DFT-r2SCAN run on MoZr5 (C2/m) finished: formation energy = 0.03 eV/atom